Simulation summary

| crystal | symmetry | system | theory | result | lab value |
|---|---|---|---|---|---|
| Nb2Au | I4/mmm | - | DFT (r2SCAN) | density 11.82 g/cm³; cohesive energy 5.40 eV/atom; states at Fermi level 1.077 per eV per atom | - |
| HfRh | Pm3̄m | - | DFT (PBE) | density 13.31 g/cm³; energy above competing phases 51 meV/atom; cohesive energy 6.89 eV/atom; states at Fermi level 0.93 per eV per atom | - |
| AuIn₂AsTe₂ | C222 | - | r2SCAN+rVV10 | density 6.64 g/cm³; cohesive energy 3.16 eV/atom | - |
| Ag₂FeGeSe₄ | Pc | - | DFT (r2SCAN) | density 5.51 g/cm³; energy above competing phases 9 meV/atom; cohesive energy 3.33 eV/atom | - |
| SrCa(CO₃)₂ | P2₁/m | - | DFT (r2SCAN) | density 3.28 g/cm³; energy above competing phases 25 meV/atom; cohesive energy 6.04 eV/atom | - |
| NiCoFeO4 | P4122 | - | r2SCAN+U | density 5.50 g/cm³; energy above competing phases 41 meV/atom | - |
| BaCaSn | Pnma | - | DFT (r2SCAN) | density 4.30 g/cm³; energy above competing phases -58 meV/atom; cohesive energy 3.29 eV/atom | - |
| cotunnite-type calcium fluoride | - | spin-restricted | DFT (r2SCAN) | density 3.52 g/cm³; cohesive energy 5.49 eV/atom | CaF2 (Fm-3m): density 3.18 g/cm³ (natural), cohesive energy 370 kcal/mol (total bonding energy per mole of formula units) |